Compound	Space group	Case	Theory	Remark	Result
ordered Si0.5Ge0.5	F-43m	silicon recoil atom, bonded to 4 Ge, 144-atom cell at 0 K, kicked along [-1 1 0.2], 43° from pointing at a bonded neighbour, on a line that passes 0.5 Å from the Si atom 3.9 Å ahead	r2SCAN molecular dynamics	not checked against measurements	E_stored (relaxed defects, E_PKA = 11.9 eV) 7.02 eV
Si3N4	-	silicon recoil atom, β-Si3N4 structure, bonded to 4 N, 182-atom cell at 0 K, kicked about 3° off [10-10], 51° from pointing at a bonded neighbour, on a line that passes 1.1 Å from the Si atom 2.8 Å ahead	r2SCAN molecular dynamics	not checked against measurements	E_stored (relaxed defects, E_PKA = 35.7 eV) 13.80 eV
SiC	F-43m	recoiling C atom, bonded to 4 Si, 184-atom cell at 0 K, kicked along [1 0.08 0.09], 55° from pointing at a bonded neighbour, on a line that passes 0.5 Å from the C atom 4.3 Å ahead	r2SCAN molecular dynamics	not checked against measurements	E_stored (relaxed defects, E_PKA = 22.6 eV) 11.70 eV; E_stored (relaxed defects, E_PKA = 24.8 eV) 11.54 eV
AlN	P63mc	aluminum recoil atom, wurtzite structure, bonded to 4 N, 192-atom cell at 0 K, kicked along [-0.7 1 -0.3 0.12], 50° from pointing at a bonded neighbour, on a line that passes 0.8 Å from the Al atom 3.0 Å ahead, one trajectory after a recoil of 39.1 eV	r²SCAN	not checked against measurements	E_stored (relaxed defect configuration) 11.65 eV